Computed values

When Al1 S1 Si1 [No. 166] is calculated with r2SCAN+rVV10, the ab-plane hole mass is 0.30 m_e.
We ran r2SCAN+U on Ba2 Cr2 Cu1 F14 Zn1 [No. 15] and found that its hole effective mass along the b axis is 31 m_e.
We ran r2SCAN+rVV10 on Ag1 Br2 S1 Sb1 [No. 63] and found that its hole effective mass along the c axis is 0.70 m_e, its hole effective mass along the b axis is 0.72 m_e and its effective mass of holes in the a direction is 3.1 m_e.
We ran r2SCAN+rVV10 on C₁₈H₁₄N₂O [No. 15] and found that its hole effective mass m_h* normal to the (001) plane is 6.2 m_e, its effective mass of holes in the a direction is 29 m_e and its hole effective mass along the b axis is 31 m_e.
When C₁₇H₁₄S [No. 2] is calculated with r2SCAN+rVV10, the m*_h (14° off [101̄]) is 2.0 m_e, the m*_h (25° off [101]) is 2.8 m_e and the effective mass of holes at 12° to the ac-plane normal is 8.1 m_e.
When Ba1 Ga1 Sb3 [No. 9] is calculated with r2SCAN+rVV10, the m*_h (2° off [101̄]) is 0.35 m_e, the hole effective mass along the b axis is 0.51 m_e and the m*_h (∥ [101]) is 1.3 m_e.
We ran r2SCAN+rVV10 on Cl2 Pt1 S2 [No. 12] and found that its hole effective mass along the b axis is 0.34 m_e, its hole effective mass along the c axis is 0.55 m_e and its effective hole mass m_h along the reciprocal axis a* is 24 m_e.
When Cl1 F5 K2 Te1 [No. 14] is calculated with r²SCAN, the hole effective mass m_h* normal to the (001) plane is 21 m_e.
We ran r²SCAN on LiBiZnF6 [P-31c] and found that its ab-plane hole mass is 1.6 m_e and its hole effective mass along the c axis is 1.0 m_e.
We ran r²SCAN on zirconium dioxide [No. 62] and found that its effective mass of holes in the a direction is 1.1 m_e, its hole effective mass along the b axis is 1.4 m_e and its hole effective mass along the c axis is 12 m_e.
When Co1 Ga1 O4 Rh1 [No. 91] is calculated with r2SCAN+U, the ab-plane hole mass is 6.4 m_e and the hole effective mass along the c axis is 4.0 m_e.
When SrIrVO6 [C2] is calculated with r²SCAN, the m_h* (16° from c) is 8.0 m_e and the hole effective mass along the b axis is 18 m_e.
We ran r2SCAN+rVV10 on Cs1 Hg1 Nd1 Se3 [No. 63] and found that its effective mass of holes in the a direction is 0.33 m_e, its hole effective mass along the c axis is 1.7 m_e and its hole effective mass along the b axis is 2.8 m_e.
We ran r2SCAN+rVV10 on C₆H₁₄Bi₂I₈N₂O₄S₂ [No. 4] and found that its hole effective mass along the b axis is 1.8 m_e, its hole effective mass m_h* at 11° from the (100) normal is 2.9 m_e and its m_h* (11° from c) is 11 m_e.
We ran r2SCAN+rVV10 on Br6 Na1 Sr2 Tl1 [No. 146] and found that its ab-plane hole mass is 5.0 m_e and its hole effective mass along the c axis is 6.2 m_e.
When H6 Pt1 Ra1 [No. 166] is calculated with r²SCAN, the ab-plane hole mass is 1.8 m_e and the hole effective mass along the c axis is 0.93 m_e.
We ran r2SCAN+rVV10 on CsLaCdTe3 [Cmcm] and found that its effective mass of holes in the a direction is 0.30 m_e, its hole effective mass along the b axis is 1.9 m_e and its hole effective mass along the c axis is 3.1 m_e.
When β-bismuth tetratitanate is calculated with r²SCAN, the hole effective mass along the b axis is 0.92 m_e and the hole effective mass along the c axis is 2.0 m_e.
When C₈H₆Br₂HgN₄ [No. 14] is calculated with r2SCAN+rVV10, the hole band mass in a direction inclined at 6° to [100] is 0.80 m_e, the hole effective mass at 6° from the c* axis is 2.2 m_e and the hole effective mass along the b axis is 2.8 m_e.
We ran r²SCAN on NaTlHgF6 [P42nm] and found that its ab-plane hole mass is 2.0 m_e.
When Sn1 Te3 Th1 [No. 11] is calculated with r2SCAN+rVV10, the hole effective mass along the b axis is 0.47 m_e, the hole effective mass m_h* at 5° from the (100) normal is 0.63 m_e and the m_h* (5° from c) is 0.92 m_e.
When As1 Ca2 P1 Rb2 [No. 99] is calculated with r2SCAN+rVV10, the ab-plane hole mass is 4.6 m_e and the hole effective mass along the c axis is 1.5 m_e.
We ran r2SCAN+rVV10 on Br4 Gd3 La1 O4 [No. 38] and found that its hole effective mass along the c axis is 2.0 m_e, its effective mass of holes in the a direction is 2.3 m_e and its hole effective mass along the b axis is 3.1 m_e.
When C₉H₁₂Cl₂NO₄P [No. 2] is calculated with r2SCAN+rVV10, the m_h* (17° from c) is 9.9 m_e, the m*_h (12° off [11̄0]) is 22 m_e and the hole effective mass m_h* at 25° from the (100) normal is 40 m_e.
We ran r2SCAN+rVV10 on C₃H₅N₂O₄PZn [No. 14] and found that its effective mass of holes in the a direction is 1.6 m_e and its hole effective mass along the b axis is 3.1 m_e.
When Ba1 Mn1 Se2 [No. 14] is calculated with r2SCAN+rVV10, the hole effective mass along the b axis is 5.4 m_e, the hole effective mass along the c axis is 6.7 m_e and the effective hole mass m_h along the reciprocal axis a* is 46 m_e.
We ran r²SCAN on Ge1 Mn4 S8 [No. 22] and found that its hole effective mass along the c axis is 1.0 m_e, its effective mass of holes in the a direction is 3.5 m_e and its hole effective mass along the b axis is 4.2 m_e.
We ran r²SCAN on Ag2 Nb4 O11 [No. 167] and found that its ab-plane hole mass is 6.6 m_e and its hole effective mass along the c axis is 2.2 m_e.
We ran r²SCAN on Bi1 O8 Sb1 Y2 [No. 65] and found that its effective mass of holes in the a direction is 2.1 m_e, its hole effective mass along the b axis is 2.3 m_e and its hole effective mass along the c axis is 2.5 m_e.
When C3 La2 W1 [No. 64] is calculated with r²SCAN, the effective mass of holes in the a direction is 0.45 m_e, the hole effective mass along the b axis is 0.79 m_e and the hole effective mass along the c axis is 0.87 m_e.
When Cs3BiV2O8 [P-3m1] is calculated with r²SCAN, the ab-plane hole mass is 4.7 m_e.
We ran r²SCAN on Ba1 Cl2 Cu2 O6 Te2 [No. 4] and found that its hole effective mass along the b axis is 6.3 m_e, its hole effective mass m_h* at 8° from the (100) normal is 8.8 m_e and its m_h* (8° from c) is 32 m_e.